First-principles data

Task: estimate the DFT-r2SCAN result for BaYSi<sub>4</sub> (Pbam).
Answer: second-order elastic constant C<sub>11</sub> 93.3 GPa, second-order elastic constant C<sub>12</sub> 71.8 GPa, second-order elastic constant C<sub>13</sub> 35.0 GPa, second-order elastic constant C<sub>22</sub> 88.9 GPa, second-order elastic constant C<sub>23</sub> 38.6 GPa and second-order elastic constant C<sub>33</sub> 107 GPa